Simulation summary

1. baddeleyite (zirconium dioxide), Cl_{O}-N_{O} complex, charge -1, spin 1/2, on the O site with 4 Zr at a mean 2.21 Å and the O site with 3 Zr at a mean 2.09 Å, about C1 symmetry, nucleus: Zr with 6 O at 2.10 to 2.28 Å and 1 Cl at 2.42 Å, with the most spin: PBEsol on HSE06 geometries (remark: hardly checked against measurements for such a metal; much of the isotropic part may be the PAW potential's error; the isotropic part is numerically unsure by about 3 MHz; the orbital term is left out, and may be large; the isotropic part lacks core polarization) ⁹¹Zr isotropic hyperfine coupling constant 35.1 MHz